Computed values

formula & space group & case & method & remark & result \\
\hline
Ba$_{3}$Al(BO$_{3}$)$_{3}$ & R$\bar{3}$ & - & DFT (r2SCAN) & - & 1D u$_{rms}$(Ba) at 0 K 0.036 angstrom; 1D u$_{rms}$(Al) at 0 K 0.044 angstrom; 1D u$_{rms}$(B) at 0 K 0.052 angstrom; 1D u$_{rms}$(O) at 0 K 0.057 angstrom \\
stillwellite-type LaSiBO$_{5}$ & P3$_{1}$ & - & DFT (r2SCAN) & - & ordinary refractive index 1.803; refractive index for light polarized along the c axis 1.818 \\
NbVO$_{5}$ & P4/nmm & free holes & HSE06 + spin-orbit coupling & - & thermopower S with 1e+18 carriers/cm³ at 900 K 845 μV K⁻¹; thermopower S with 1e+19 carriers/cm³ at 900 K 646 μV K⁻¹; thermopower S with 1e+20 carriers/cm³ at 900 K 448 μV K⁻¹; thermopower S with 1e+21 carriers/cm³ at 900 K 251 μV K⁻¹ \\
Mn$_{2}$Al$_{3}$ & P4$_{1}$32 & - & DFT (r2SCAN) & - & 1D u$_{rms}$(Mn) at 0 K 0.042 angstrom; 1D u$_{rms}$(Al) at 0 K 0.052 angstrom \\
BaAl2Si2 & Pnma & holes & r2SCAN + spin-orbit coupling & The undoped crystal's own electrons and holes change the coefficient by 10 μV/K or more up to 10²⁰ per cm³ at 300 K, up to 10²⁰ at 600 K and up to 10²¹ at 900 K, and the second set's often at heavier doping and lower temperature too. Those values, of which some even have their sign reversed, hang on the overlap, and on giving electrons and holes the same relaxation time. r2SCAN can close a real gap. HSE06 gives these bands no gap & thermopower S with 1e+18 carriers/cm³ at 600 K -9 μV K⁻¹; thermopower S with 1e+19 carriers/cm³ at 600 K -7 μV K⁻¹; thermopower S with 1e+20 carriers/cm³ at 600 K 7 μV K⁻¹; thermopower S with 1e+21 carriers/cm³ at 600 K 53 μV K⁻¹ \\
BaTa6O16 & Amm2 & - & DFT (r2SCAN) & - & spontaneous polarization 22.1 μC/cm²; upper bound on the polarization switching barrier 49.7 meV atom⁻¹; upper bound to the double-well depth of the polar distortion 21.5 meV atom⁻¹; upper limit on the intrinsic ferroelectric switching field E$_{sw}$ 71.7 MV/cm; total-energy difference E(nonpolar reference) − E(polar) 21.5 meV atom⁻¹ \\
NbO$_{2}$F & Cc & temp. 300 K & DFT (r2SCAN) & - & phononic part of the thermal conductivity 3.3 W m-1 K-1; isotope-pure lattice thermal conductivity (LTC) 3.3 W m-1 K-1; lattice thermal conductivity of a polycrystal with 100 nm grains 3.1 W m-1 K-1; lattice thermal diffusivity α$_{L}$ 1.5 mm²/s; volumetric heat capacity at constant volume 2.20 MJ/(m³ K); heat-capacity-weighted anharmonic linewidth (% of frequency) 4.6 \\
Zr2Ru3Sb2 & R3m & - & r2SCAN + spin-orbit coupling & The undoped crystal's own electrons and holes change the coefficient by 10 μV/K or more up to 10¹⁸ per cm³ at 600 K and up to 10¹⁹ at 900 K, and the second set's often at heavier doping and lower temperature too. Those values hang on the gap, and on giving electrons and holes the same relaxation time. HSE06 gives these bands a gap of 1.15 eV & undoped Seebeck coefficient α at 600 K (scattering rate ∝ DOS) 584 μV K⁻¹; undoped Seebeck coefficient α at 900 K (scattering rate ∝ DOS) 389 μV K⁻¹ \\
VMo3Se8 & P-6m2 & - & r2SCAN+rVV10 & - & vibrational free energy at 50 K 37 meV atom⁻¹; vibrational free energy at 100 K 34 meV atom⁻¹; vibrational free energy at 200 K 19 meV atom⁻¹; vibrational free energy at 298 K -7 meV atom⁻¹; vibrational free energy at 600 K -127 meV atom⁻¹; vibrational free energy at 1000 K -345 meV atom⁻¹ \\
BiCuSnS4 & Imma & electrons & HSE06 + spin-orbit coupling & - & thermopower S with 1e+18 carriers/cm³ at 600 K -176 μV K⁻¹; thermopower S with 1e+19 carriers/cm³ at 600 K -205 μV K⁻¹; thermopower S with 1e+20 carriers/cm³ at 600 K -105 μV K⁻¹ \\
Ba$_{4}$PtGa$_{3}$ & Pmm2 & - & DFT (r2SCAN) & - & free-carrier plasma frequency 2.4 eV; ⟨v_F²⟩^(1/2) 0.28 ×10⁶ m/s; spin-summed Fermi-level DOS 0.97 per eV per atom; Eliashberg coupling constant λ 1.10; electron–phonon transport coupling constant λ$_{tr}$ 1.14; phonon energy at which the cumulative transport electron-phonon coupling reaches half its total 6.0 meV \\
CdCN3H6Br3 & C2/c & - & r2SCAN+rVV10 and r2SCAN & - & position of the strongest infrared absorption band 3630 cm-1; maximum IR mode intensity 1127 km/mol; ΣI_IR 6971 km/mol; highest longitudinal-optic (LO) polar mode frequency 3650 cm-1 \\
PtSi3As2 & P1 & at 600 K & DFT (r2SCAN) & - & cutoff frequency for 50% of the phonon heat transport in 100 nm grains 75 cm-1; cutoff frequency for 90% of the phonon heat transport in 100 nm grains 119 cm-1 \\
SrZnSi & P6$_{3}$/mmc & - & HSE06 + spin-orbit coupling & - & intrinsic a-axis conductivity per unit relaxation time (σ$_{a}$/τ) at room temperature 42 ×10¹⁸ per Ω m s; intrinsic a-axis conductivity per unit relaxation time (σ$_{a}$/τ) at T = 600 K 47 ×10¹⁸ per Ω m s; intrinsic a-axis conductivity per unit relaxation time (σ$_{a}$/τ) at T = 900 K 55 ×10¹⁸ per Ω m s; c-axis electrical conductivity per relaxation time σ/τ of the undoped material at room temperature 9.0 ×10¹⁸ per Ω m s; c-axis electrical conductivity per relaxation time σ/τ of the undoped material at 600 K 11 ×10¹⁸ per Ω m s; c-axis electrical conductivity per relaxation time σ/τ of the undoped material at 900 K 13 ×10¹⁸ per Ω m s \\
Ga$_{2}$S$_{3}$ & Cm & - & r2SCAN+rVV10 and r2SCAN & signs depend on the cell's orientation & d11 coefficient 6.5 pC/N; d12 coefficient -1.4 pC/N; d13 coefficient -3.6 pC/N; d15 coefficient -1.6 pC/N; d24 coefficient -1.3 pC/N; d26 coefficient -3.8 pC/N \\
CaGa$_{2}$As$_{2}$ & P6$_{3}$/mmc & - & HSE06 + spin-orbit coupling & - & n$_{i}$(300 K) 5.1e+14 cm⁻³; n$_{i}$(600 K) 1.5e+17 cm⁻³; n$_{i}$(900 K) 1.5e+18 cm⁻³ \\